First-principles data

compound  space group  system  method  remark  result
triclinic I4 Sr1  P$\bar{1}$, #2  neutral I self-interstitial, 30-site supercell  r2SCAN+D4  -  net μ$_{spin}$ per cell 1 μ_B; maximum local spin moment 0.337 μ_B
monoclinic Cu2 Ga9 Sc3  C2/m, #12  Hf replacing Sc (next to 2 Cu and 10 Ga), 1 out of 6  r2SCAN+SOC  -  density of electronic states g(E) within roughly 0.4 eV on either side of the Fermi level 0.305 states/eV per atom
hexagonal Al1 Cu2 Hf1  P6$_{3}$/mmc, #194  Sn replacing Al, 1 out of 8  optB88-vdW  -  density of electronic states g(E) within roughly 0.4 eV on either side of the Fermi level 0.348 states/eV per atom
monoclinic Au1 Bi1 Mg1 Te3  P2$_{1}$/m, #11  -  DFT (PBEsol)  -  formation energy -0.31 eV/atom
Hf2MoPt  Fm-3m  Zn substituting for Pt, 1 in 8  PET-OMat-S (machine-learned potential)  -  energy of substitution 1.99 eV
NaMg2InSe4  Ama2  -  B3PW91  -  computed band gap E$_{g}$ 2.36 eV
rhombohedral Fe1 Ga1  R$\bar{3}$m, #166  Os replacing Fe (site 2 of 3), 1 out of 13  DFT (r2SCAN)  -  density of electronic states g(E) within roughly 0.4 eV on either side of the Fermi level 0.515 states/eV per atom; spin polarization around the Fermi energy -39.59 %; net μ$_{spin}$ per cell 28.03 μ_B; maximum local spin moment 2.628 μ_B
6R-TaSe$_{2}$  R3m, #160  -  HISS  -  density of electronic states g(E) within roughly 0.4 eV on either side of the Fermi level 0.443 states/eV per atom
trigonal Al2 Ga1 N2 P1  P3m1, #156  -  OFR2  -  density of electronic states g(E) within roughly 0.4 eV on either side of the Fermi level 0.048 states/eV per atom
YTi2Ga2  I4/mmm  -  DFT (PBEsol)  -  density of electronic states g(E) within roughly 0.2 eV on either side of the Fermi level 1.054 states/eV per atom; spin polarization around the Fermi energy -5.96 %; shear modulus (VRH average) 46.78 GPa; E$_{VRH}$ 120.6 GPa; elastic stiffness constant C$_{11}$ 117.2 GPa; elastic stiffness constant C$_{12}$ 84.34 GPa
rhombohedral N1 Sc2 Y1  R$\bar{3}$m, #166  -  DFT (r2SCAN)  -  length of lattice vector a 3.282 Å; c 25.43 Å; volumetric mass density 4.051 g/cm3; average nearest-neighbour interatomic distance 2.505 Å; separation of the closest pair of atoms 2.245 Å
hexagonal Fe1 Ga3 Sr2  P6$_{3}$/mmc, #194  -  DFT (PBEsol)  not the ground state  density of electronic states g(E) within roughly 0.4 eV on either side of the Fermi level 0.730 states/eV per atom; spin polarization around the Fermi energy -36.38 %; maximum local spin moment 2.220 μ_B
CaCoB  P4/nmm  -  PBEsol+DMFT  -  largest persistent d-electron local moment in the paramagnet 0.042 μ_B; largest instantaneous d-electron local moment 1.381 μ_B; m*/m$_{band}$ 1.088
tetragonal Au4 Ti1  I4/m, #87  Al replacing Au, 4.17% Al-doped  hybrid DFT (HSE06)  doubtful: the average over energy may be far from the value at the Fermi level itself, and can even change the other way  density of electronic states g(E) within roughly 0.4 eV on either side of the Fermi level 0.484 states/eV per atom
Ta2AlC MAX phase  P63/mmc  Co substituting for Ta, 1 in 16  DFT (PBEsol)  -  energy of substitution 2.16 eV
AgSbTe2  Fd-3m  (110) surface, 9.0 Å film  PET-OMAD-S (machine-learned potential)  -  surface energy γ 0.23 J/m2